DFT results

LAK on r²SCAN geometries gives a Zn atom (bonded to 4 O; to 5 O without the defect; 2.37 Å from the defect) at an O vacancy (charge +2; the missing O was bonded to 2 Ga and 2 Zn; nearest metals Ga at 2.2 Å, Zn at 2.4 Å, Ga at 2.4 Å, Zn at 2.7 Å and Zn at 2.8 Å) in amorphous gallium zinc oxide with an atomic Ga:Zn ratio of 2:1 (remark: such values missed their lab check; a learned potential made the glass) a ⁶⁷Zn quadrupolar coupling constant C_Q of -30.0 MHz.

harmonic transition-state theory on RPBE//rev-vdW-DF2 predicts that the reaction Rh(hfac)(CO)2* → Rh(CO)2* + hfac* on Rh(111) precovered with 10.2 Si per nm² (1.57 nm² cell, hfac: hexafluoroacetylacetonate) (remark: may be too fast, as any rise to the separated fragments isn't counted) has a common logarithm of the reaction probability per molecule striking the surface from the gas at 300 °C of 0.0.

r²SCAN molecular dynamics gives the recoil ejection of Br from the surface of clean Si(100)-p(2×2) buckled-dimer surface after addition of 10.2 Br atoms per nm² (1.18 nm² slab at 0 K, outermost Br with 1 bond to substrate Si, launched at 3.014 eV along the outward normal, single run) an ejection angle from the surface normal as the Br$_3$Si clears the surface of 34 degrees, an E$_∥$ of Br$_3$Si as it clears the surface of 0.07 eV, an internal kinetic energy of Br$_3$Si at the moment of escape of 0.29 eV, a kinetic energy in the slab upon escape of the Br$_3$Si species of 0.11 eV and a maximum slab-atom displacement d$_{max}$ as the Br$_3$Si clears the surface of 0.47 Å.

DFT (r2SCAN) gives an O atom (bonded to 1 In and 2 Ga at 1.85 to 2.35 Å) in In-Ga-Zn oxide (amorphous, 1:2:1 metal atomic ratio) (non-defective cell, melt-quench realization 5) (remark: such values missed their lab check; a learned potential made the glass) a ¹⁷O quadrupole coupling C_Q (eQV_zz/h) of 5.94 MHz and an EFG tensor asymmetry of 0.59.

transition-state theory on HSE06-D3(BJ)//r²SCAN+rVV10 predicts that the etch step (*Ge)2(*GeH)GeH + HCl(g) → (*Ge)2GeHCl + *GeH2 (HCl breaking the Ge-Ge dimer bond) on Ge(100)-(2×1), with one H on each dimer atom (1.28 nm² cell) (remark: r2SCAN+rVV10 missed its lab check on barriers; a lower path may exist) has a log₁₀ of the surface reaction rate constant k (s⁻¹) from the adsorbed state at 25 °C of -12.9 and a log₁₀ of the surface reaction rate constant k (s⁻¹) from the adsorbed state at 250 °C of -2.1.

rev-vdW-DF2 on r²SCAN+rVV10 geometries gives the reaction Na-O + NH3 → Na-NH2 + H-O of one molecule with one Na-O bond in amorphous phase of Na$_2$Si$_2$O$_5$ (attack at Na in 5-fold O coordination, breaking a typical 2.33 Å bond to O, which has 1 Si and 3 Na nearest neighbors and bond angles of 94°, 101° and 113° with that bond) (remark: barely checked against measurements; a learned potential made the glass; other bonds change too; probably about 0.2 eV too low, to judge by coupled cluster on molecules; the search is unsure in glasses with a metal; the attacked bond doesn't fully break) an E(TS) − E(free molecule) − E(empty glass) of 2.06 eV and an activation energy relative to the molecule's lowest-energy state next to the bond of 2.15 eV.

PBEsol on r²SCAN+rVV10 geometries predicts that a shorted capacitor of wurtzite Al$_{0.67}$Sc$_{0.33}$N (0001) on Pt(111) and under W(110) (8 cation planes thick, ordered alloy with zigzag chains of the rarer cation, fcc Pt and bcc W strained to fit the film, abrupt single-domain model, polarized away from the top interface) (remark: not checked against measurements; an electrode reconstructed) has an out-of-plane electric field in the film (negative when opposite to the polarization) of 6.3 MV/cm.

RPBE on r²SCAN geometries gives vacancy-assisted W migration in NbAl$_3$ [#139] (W on an Al site next to an Al vacancy, the lowest-energy complex having W shifted to Nb's site, μ limits set by elemental references or spontaneous vacancies, other phases excluded) (remark: the same calculation in r2SCAN missed its lab check; an upper bound; diffusion in real samples may be far faster) a diffusion activation energy at the equilibrium vacancy concentration under Nb-rich conditions of 2.09 eV and a diffusion activation energy at the equilibrium vacancy concentration under Al-rich conditions of 2.65 eV.